Computed values

F-43m BP(110) on F-43m ZrCoBi(110) by r²SCAN+rVV10 with HSE06 band edges => band offset VBM(film) − VBM(substrate) 0.44 eV, band offset CBM(film) − CBM(substrate) 1.09 eV
SrTa₂O₆ (001)/SrN₂O₆ (110) stack by r²SCAN+rVV10 => ideal work of separation 0.77 J/m^2, shortest nearest-neighbor distance across the interface 2.25 Å, interface dipole potential step ΔV -0.85 eV